DFT results

O$_{6}$PdSr$_{2}$Zr in P2$_{1}$/c, electrons; r2SCAN with spin–orbit coupling; maximum PF/τ at 300 K: 36 ×10¹⁰ W/(m K² s); maximum PF/τ at 600 K: 66 ×10¹⁰ W/(m K² s); maximum PF/τ at 900 K: 90 ×10¹⁰ W/(m K² s)
F$_{6}$GaNiPd in C2/c, calculated at 300 K; r2SCAN+U; a-axis lattice thermal conductivity: 3.8 W m⁻¹ K⁻¹; κ$_{L}$ along b: 4.0 W m⁻¹ K⁻¹; lattice thermal conductivity along the c axis: 1.4 W m⁻¹ K⁻¹
cubic cesium manganese fluoride; r2SCAN+U; atomic volume: 16 Å³ per atom
Al$_{2}$Cs$_{2}$O$_{10}$Si$_{3}$ in Fdd2; DFT (r2SCAN); powder d$_{eff}$: 0.13 pm/V; d$_{max}$ for E(2ω) ∥ E(ω): 0.18 pm/V; Miller's ratio: 0.049 pm/V